Computed values

Compound, Symmetry, System, Method, Remark, Quadrupole coupling constant C_Q(²⁷Al) [MHz], Atomic spin population (Voronoi partitioning) [electrons]
wurtzite AlN, "P63mc, No. 186", "Al-site vacancy next to S incorporated on the N sublattice, charge +1, spin 3/2, about Cs symmetry, nucleus: Al with 4 N at 1.87 to 1.88 Å, 1.88 Å from the atom with the most spin, mean of 2 alike", DD-PBE0 on HSE06 geometries, the ground state is unsure, -2.86, 0.002